First-principles data

PBE+D3(BJ) run on Sb2STe2 [R3m, rhombohedral], +0.5% (0001) biaxial strain (remark: without LO-TO splitting) finished: highest phonon wavenumber at q = 0 (without LO–TO splitting) = 207 cm-1
PBE+U run on PbSbVO5 [P-1, triclinic] finished: unit-cell edge length a = 6.142 Å, cell parameter along the b axis = 7.230 Å, unit-cell parameter c = 7.239 Å
LDA run on gallium(II) sulfide (GaS) [P63mc, hexagonal] finished: electron effective mass = 0.17 m_e
PBE run on Er2Mn17B3 [R-3m] finished: formation energy = -0.1 eV/atom
optB88-vdW run on Li2Au3F6 [C2/m, monoclinic] (remark: doubtful: it relaxed to a cell whose proportions differ from the given one's by over 8%) finished: mean density of states in a window of roughly ±0.4 eV centred on E_F = 0.429 states/eV per atom
PBEsol run on Hf2TiO6 [P-3m1], at 15 GPa finished: unit-cell edge length a = 3.469 Å, unit-cell parameter c = 8.346 Å, ρ = 9.562 g/cm³, average nearest-neighbor distance ⟨d_NN⟩ = 2.072 Å, shortest Ti–neighbor distance in the first coordination shell = 1.987 Å, longest Ti–neighbour distance in the first coordination sphere = 2.088 Å
r²SCAN run on potassium iron(II) fluoride (KFeF3) [P4/mmm, tetragonal], pressurized to 1.5 GPa finished: net magnetic moment μ = 0.0 μB/atom
PET-OMAD-S (machine-learned potential) run on Ti3N2O3 [Cm, monoclinic], -1% (010) biaxial strain finished: strain energy = 2.240 meV per atom, mean in-plane stress σ_∥ (positive = tensile) = -3.174 GPa